Calculated properties

Formula & Symmetry & Case & Method & Remark & Result \\
\hline
LiO$_2$ & Pnnm & - & DFT-LDA & - & formation energy -1.24 eV/atom \\
Ta$_4$Rh$_5$P$_5$ & I$\bar{4}$ & 4 GPa & GGA-PBEsol & - & volume 16.7 Å³/atom \\
Mg2HgZnS4 & R3m & - & HLE17 & - & hole mass (harmonic mean over directions) 0.627 m_e \\
Cr$_5$Co & Cmmm & - & GGA-PBEsol & doubtful & density 7.942 g/cm³; mean distance to the nearest neighbour 2.421 Å; lattice constant a 3.958 Å; lattice constant b 11.87 Å; lattice constant c 2.838 Å; mean distance from the Cr site to its 12 nearest neighbours 2.556 Å \\
InAl$_3$PAs$_3$ & Pmm2 & - & DD-RSH-CAM & - & calculated smallest direct gap 2.002 eV \\
Hf$_2$CAs & P6$_3$/mmc & under biaxial strain of +1% in the (0001) plane & v2-sregTM & - & density of states within about 0.2 eV of the Fermi level 0.440 states/eV per atom \\
Cu3TeF8 & C222 & - & GGA-PBEsol & - & density of states within about 0.4 eV of the Fermi level 0.526 states/eV per atom; spin polarisation near the Fermi level -61.49 %; largest spin moment on one atom 0.305 μB \\
YGa3 & Pm-3m & - & WC & - & density of states within about 0.2 eV of the Fermi level 0.411 states/eV per atom; mean Fermi velocity 7.579 10⁵ m/s \\
SrYF$_5$ & C2/c & - & HSE & - & volume 13.8 Å³/atom \\
In3GaSb4Se4Te8 & Pm & - & rev-vdW-DF2 & - & formation energy -0.22 eV/atom \\
Pd$_2$Si$_3$Ge & Pn$\bar{3}$m & - & MACE-MPA-0 (machine-learned potential) & without LO-TO splitting & highest zone-center phonon frequency 245 cm-1 \\
Ca$_4$RuO$_6$ & R$\bar{3}$c & under uniaxial strain of -2.4% in the [0001] direction, other dimensions fixed & r²SCAN & - & net magnetic moment 0.18 μB/atom \\